Calculated properties

According to r2SCAN+rVV10, ordered Mg0.5Cd0.5Te(100) surface [P-4m2] has a semilocal electron affinity of 3.83 eV and a semilocal ionisation energy of 5.85 eV.